DFT results

At the r2SCAN+rVV10 with HSE06 band edges level, the tungsten(110) [Im$\bar{3}$m]/calcium fluoride (111) [Fm$\bar{3}$m] contact, fit 3 (remark: this method failed a lab check: a barrier's change between two metals on one substrate) shows an electron barrier height of 3.26 eV and a hole barrier height of 6.23 eV.